Computed values

According to DD-r2SCAN, Ag substituting for In (Ag(In)) in c-indium sesquioxide (on In bonded to 6 O at 2.19 Å on average, magnetization 1 μB per cell at charge +1 and 0 μB per cell at charge 0, not the lowest-energy form at charge +1) (remark: such values missed their lab check) has a vertical PL energy, conduction band electron captured by the defect at q = +1 of 1.60 eV and a vertical excitation energy from the defect level to the CBM, initial charge state 0 of 3.11 eV.
At the HSE06 on r2SCAN geometries level, an O atom (bonded to 2 In and 1 Ga; 3.31 Å from the defect) at an O vacancy with one H 2.3 Å away (charge -1; as H on metal; the missing O was bonded to 3 In; the metals nearest to the vacant site are In at 1.5 Å, In at 1.9 Å, In at 2.3 Å, In at 3.1 Å and In at 3.5 Å) in amorphous phase of In-Ga-Zn-O with 10:1:1 cation stoichiometry (remark: such values missed their lab check; a learned potential made the glass; it may ionize in a larger cell; metals trap two of the electrons, and in HSE06 such forms are almost never as stable as charge +1; the sign means little, as η is near 1) shows a NQCC C_Q for ¹⁷O of 3.88 MHz.
At the PBEsol on rescaled r2SCAN geometries level, a freestanding 1.32 nm (110) film of Os2Al3 intermetallic (I4/mmm) (6-layer slab) shows a g(E_F), electronic density of states per atom at the Fermi level of 0.684 states/(eV atom).
At the PBEsol ΔSCF on r2SCAN+rVV10 geometries level, a C atom (in a molecule with no bond to the surface; bonded to 2 H, C and Ga; one of 3 alike) of intact adsorbed GaEt3 on bare CoSi2(111) slab whose topmost trilayer is Si–Co–Si (surface coverage 0.91 nm⁻²) (remark: its lab check passed, but had no case like this; at best metastable, as a reacted form is lower; a charge-transfer final state, so the main line may lie higher) shows a BE(C 1s) relative to the Fermi edge with single-line experimental calibration of 282.45 eV.
According to DFT (r2SCAN), copper on the gallium site near the interface of a-Al2O3 on a-InGa3Zn2O8 (0.4 Å into the amorphous InGa3Zn2O8 from interface 1, at a site bonded to 4 O, Fermi level at the VBM of amorphous InGa3Zn2O8, against fcc Cu and α-Ga) (remark: one site in one model; not converged with the cell's size; not checked against measurements) has a formation energy (q = -2) of 7.13 eV.
According to ωB97M-V//r2SCAN+rVV10, the reaction Pb(acac)2* → Pb vacancy + Pb(acac)2(g) at a top Pb atom (originally bonded to 7 F) on β-PbF2(111) (1.35 nm² cell) (remark: not checked against measurements; a state may be metastable; may include a rearrangement of the surface; the vacancy's form may be peculiar to r2SCAN+rVV10) has a ΔE_des of the etch product of 2.46 eV.
At the DFT (r2SCAN) level, a Zn atom (bonded to 4 O at 1.93 to 2.02 Å) (the higher in coupling of 2 such) in amorphous phase of In-Ga-Zn-O with 1:3:6 cation stoichiometry (pristine, quenched model 7) (remark: such values missed their lab check; a learned potential made the glass) shows a ⁶⁷Zn quadrupolar coupling constant C_Q of 16.6 MHz and an electric-field-gradient (EFG) asymmetry η of 0.67.
According to r2SCAN+rVV10, the etch step (*Si)SiF3 + HCl(g) → *SiH + SiClF3(g) (HCl breaking the last Si-Si back bond; once the site has reacted with 2 HF) on hydrogen-terminated silicon (110) with one Si-H bond per top-layer atom (supercell cross-section 1.25 nm²) (remark: its k-points omit Γ, so the gap may be too wide) has a vacuum-aligned HOMO level of the starting slab of -5.54 eV and an energy of the lowest unoccupied state of the initial slab, referenced to vacuum of -3.48 eV.
At the DFT (r2SCAN) level, a Zn atom (bonded to 4 O; 2.25 Å from the defect) at an O vacancy (charge +2; the missing O was bonded to 4 Zn; nearest metals Zn at 2.2 Å, Zn at 2.4 Å, Zn at 2.5 Å, Zn at 2.8 Å and Zn at 3.5 Å) in amorphous InZnO_x (In/Zn = 1/3) (remark: such values missed their lab check; a learned potential made the glass) shows a ⁶⁷Zn quadrupolar coupling constant C_Q of 25.5 MHz and an electric-field-gradient (EFG) asymmetry η of 0.41.
At the RPBE on r2SCAN+rVV10 geometries level, the short-circuited Au/PbZr0.5Ti0.5O3/Au heterostructure (tetragonal P4mm film, all layers (001)-oriented) (film of 17 cation planes with (Zr,Ti)O2 termination, ordered alloy, fcc Au strained to match the film, sharp interfaces with a single domain) (remark: not checked against measurements; sensitive to the k-mesh) shows an E_⊥ in the film (normal to the film plane, negative if opposing P) of -3.4 MV/cm.
At the r2SCAN on HSE06 geometries level, Ge substituting for Si next to a Li interstitial defect (Ge(Si)–Li(i)) in alpha-quartz silicon dioxide (charge state 0, total spin 1/2, approximate point group C1) (remark: this charge is never the stable one) shows a spin population summed over all Ge atoms of 0.46 electrons, a spin population summed over all Li atoms of 0.00 electrons, a spin population summed over all O atoms of 0.52 electrons and a spin population summed over all Si atoms of 0.01 electrons.
According to optB86b-vdW, a WS2 monolayer on a polar α-In2Se3 monolayer (√7×√7 on 2×2 cells, rotated by 19°, the polar layer strained to fit, the polar layer's dipole away from WS2, which lies on its sixfold side) (remark: not checked against measurements; sensitive to the choice of valence shells) has a binding energy per area between adjacent layers of 18.60 meV/Å² and an interlayer separation measured between the facing planes of atoms of 3.250 Å.